DFT results

Ga2AlTe3 (space group No. 12) by r2SCAN+rVV10 => shear modulus 14 GPa, Young's modulus 34 GPa
MgZn2P2 (space group P-3m1) by HSE06 => computed band gap 1.2 eV
Ca4Se3 (space group No. 166) by the RPA on formation and cohesion (on r2SCAN's orbitals) => formation energy by the RPA -1.91 eV per atom, cohesive energy by the RPA 3.81 eV per atom
SnS2(1 1 1) slab (space group No. 227) by r2SCAN => surface energy 0.4 J/m²
ScNiGa2(0 1 0) slab (space group No. 63), spin-paired calculation by r2SCAN => work function 3.5 eV
rock-salt CoO by Meep, on r2SCAN with the gap of HSE06 => wire-grid extinction ratio at 193 nm 18.4 dB, wire-grid transmittance at 193 nm 4 %
DyCuOSe (space group P4/nmm) by r2SCAN => formation energy -2.2 eV per atom
B-type Sc2O3 (space group C2/m) by an optimally tuned hybrid => computed band gap 5.8 eV [measured: Sc2O3 (Ia-3): band gap = 6.0 eV (approximate)]